Calculated properties

MgAg2SnSe4 (I-42m), In substituting for Sn, 1 in 4 / DFT-HSE06 / calculated widest band gap in the vicinity of the Fermi level: 0.999 eV / calculated electronic gap between occupied and empty levels: 0.000 eV
Co1 Cr2 Ge1 (F-43m, #216) / DFT-r2SCAN (remark: doubtful) / elastic stiffness c11: 174.3 GPa / elastic stiffness c12: 180.7 GPa / elastic stiffness c44: 98.31 GPa